| crystal | functional | remark | E_seg relative to the most stable bulk Mo site (negative = bound) [eV] |
|---|---|---|---|
| O transport along the Σ9 (221)[1-10] symmetric tilt GB in bcc Mo | GGA-PBEsol | the same calculation in r2SCAN missed its lab check | -2.80 |